{"formula": "Ca₂Cu₃ZnAl₄", "sg": "P-4m2, tetragonal", "xc": "DFT (r2SCAN)", "atomic volume [Å³ per atom]": 18.1}
{"formula": "antiperovskite Mn3IrN", "sg": "Pm-3m", "xc": "DFT (r2SCAN)", "small-sphere absorption in water over the 400–700 nm range [μm²/μm³]": 12, "small-sphere absorption in water over the 700–1350 nm range [μm²/μm³]": 4.4}
{"formula": "Li6MgPb2", "sg": "P-3m1", "xc": "DFT (r2SCAN)", "Mg-site V_zz [×10²¹ V/m²]": -0.11, "η_Q(Mg)": 0.00, "absolute value of the nuclear quadrupole coupling constant of magnesium [MHz]": 0.532, "highest Mg NQR frequency [MHz]": 0.160, "Pb-site V_zz [×10²¹ V/m²]": 9.65, "η_Q(Pb)": 0.00}
{"formula": "Mg₇Bi", "sg": "P-6m2, hexagonal", "xc": "DFT (r2SCAN)", "real relative permittivity (n² − k²) at 633 nm": -31, "imaginary part of the dielectric constant at a wavelength of 633 nm": 26}
{"formula": "TaNb₄Cu₄Si₄", "sg": "I4/m, tetragonal", "xc": "DFT (r2SCAN)", "L* value": 76, "a* (CIELAB colour)": 1, "b* (CIELAB color)": 3, "chroma (C*_ab)": 3}
{"formula": "C₆H₄N₂O₇", "sg": "P2₁, monoclinic", "xc": "r²SCAN+rVV10", "conduction-band effective mass [m0]": 4.60}
{"formula": "YCu₅In₇", "sg": "Imm2, orthorhombic", "xc": "DFT (r2SCAN)", "mean Bader effective charge Q_B of Y [e]": 1.54, "mean Bader effective charge Q_B of Cu [e]": -0.25, "mean Bader effective charge Q_B of In [e]": -0.04}
{"formula": "NiGaIO₆", "sg": "P-31c, trigonal", "xc": "DFT (r2SCAN)", "number of electrons in occupied 5p states per I atom": 1.5, "occupied I 5p band center relative to the valence band maximum [eV]": -6.82, "number of electrons in occupied 2p states per O atom": 4.9, "occupied O 2p band center relative to the valence band maximum [eV]": -3.22}
{"formula": "CaCu₂Al₅", "sg": "Immm, orthorhombic", "xc": "DFT (r2SCAN)", "L* value": 84, "a* (CIELAB colour)": -4, "b* (CIELAB color)": -3, "chroma (C*_ab)": 5}
{"formula": "Fr₂AuOH", "sg": "P2₁/m, monoclinic", "xc": "r²SCAN+rVV10", "hole effective mass along b [m0]": 0.79, "hole effective mass m_h* at 10° from [100] [m0]": 0.82, "hole effective mass at 10° from the normal to the ab plane [m0]": 2.0}
{"formula": "HoNi₁₀Si₂", "sg": "P4/nmm, tetragonal", "xc": "DFT (r2SCAN)", "unscreened intraband plasma energy [eV]": 2.57, "smallest principal value of unscreened ħω_p [eV]": 2.25, "lowest bulk plasmon energy [eV]": 15.83, "localised surface plasmon Q factor (−ε_1/ε_2) for 633 nm light": 0.24, "solar absorptance at zero transmittance [%]": 36, "fraction of daylight transmitted by a 10-nm-thick film [%]": 20}
{"formula": "SrRh2Ga2", "sg": "P4/nmm", "xc": "DFT (r2SCAN)", "density of states at the Fermi energy [per eV per atom]": 0.38}
{"formula": "Na2Fe3(PO4)3", "sg": "C2/c", "xc": "r²SCAN+U", "single-crystal elastic constant C44 [GPa]": 52.7, "single-crystal elastic constant C55 [GPa]": 64.9, "single-crystal elastic constant C66 [GPa]": 10.3, "single-crystal elastic constant C15 [GPa]": 17.6, "single-crystal elastic constant C25 [GPa]": 8.2, "single-crystal elastic constant C35 [GPa]": -4.8}
{"formula": "Ti₄AuAsN₂", "sg": "P-6m2, hexagonal", "xc": "DFT (r2SCAN)", "remark": "metallic, and in good metals electrons carry most of the heat", "electronic thermal conductivity from the Wiedemann–Franz law at room temperature [W/m·K]": 21, "Pugh ratio (K/G)": 2.20, "longitudinal sound velocity [km s⁻¹]": 6.24, "transverse wave speed c_T [km s⁻¹]": 3.32, "Debye sound velocity v_D [km s⁻¹]": 3.71, "θ_D [K]": 468, "minimum lattice thermal conductivity [W/m·K]": 1.3}
{"formula": "Sr₂AuGa₇", "sg": "P-4m2, tetragonal", "xc": "DFT (r2SCAN)", "mean Bader effective charge Q_B of Sr [e]": 1.38, "mean Bader effective charge Q_B of Au [e]": -1.03, "mean Bader effective charge Q_B of Ga [e]": -0.25}
{"formula": "Ir5Al", "sg": "Cmmm", "xc": "DFT (r2SCAN)", "shortest Ir–Ir distance [angstrom]": 2.67, "nearest-neighbour bond length d(Ir–Al) [angstrom]": 2.70}